TlSr2YCl8 in P2/m by r2SCAN+rVV10 → conduction-band effective mass at 10° from [101] 4.3 mₑ, conduction-band effective mass at 11° from [10−1] 8.2 mₑ
vanadium(II) fluoride in P42/mnm by r2SCAN+U → ΔE_f -3.00 eV atom⁻¹
Pd8GaAl2 in C2/m by DFT-r2SCAN → imaginary part of the dielectric constant due to interband transitions at 3 eV 9.9, imaginary part of the dielectric constant due to interband transitions at 5 eV 5.5
Ag2ReCl7 in C2/c by r2SCAN+rVV10 → site-resolved magnetic moment (Ag) -0.09 Bohr magnetons, site-resolved magnetic moment (Re) 1.41 Bohr magnetons
MgCd4Te5 in R3m by r2SCAN+rVV10 → energy spacing of the two uppermost valence bands 0.00 eV
Sc6BiAs2P3 in C2/m by DFT-r2SCAN → mean Bader atomic volume of scandium 11.1 Å3, mean Bader atomic volume of bismuth 34.8 Å3, mean Bader atomic volume of arsenic 30.3 Å3, mean Bader atomic volume of phosphorus 28.5 Å3
tetragonal sodium thioantimonate by DFT-HSE06 → theoretical smallest direct band-gap energy E_g,dir 3.12 eV, theoretical band gap including spin-orbit coupling 3.11 eV, theoretical minimum vertical band gap in the presence of SOC 3.11 eV
C12H17ClO3 in P-1 by r2SCAN+rVV10 → EFG V_zz (Cl) 33.0 ×10²¹ V/m², η_Q(Cl) 0.04, absolute value of eQV_zz/h at the chlorine nucleus 65.2 MHz, highest Cl NQR frequency 32.6 MHz
PbHfGe2O7 in C2 by r2SCAN+SOC → VB spin splitting 6 meV, spin-splitting energy ΔE (CB) 57 meV, spin-splitting strength α in the conduction band 0.35 eV Å
Y2Ni2Ga in C2/c by DFT-r2SCAN → real part of the relative permittivity at 633 nm -3.8, imaginary dielectric function ε_2(633 nm) 18
L21 Zr2TiAl by DFT-r2SCAN → NN Zr–Al separation 2.97 Å, NN Zr–Ti separation 2.97 Å
Ti2TaAg in P4/mmm by DFT-r2SCAN → 3d orbital population per Ti atom (occupied states) 2.9, band center ε_3d − E_F of occupied Ti states -1.44 eV, 5d orbital population per Ta atom (occupied states) 4.1, band center ε_5d − E_F of occupied Ta states -2.11 eV, 4d orbital population per Ag atom (occupied states) 9.7, band center ε_4d − E_F of occupied Ag states -5.42 eV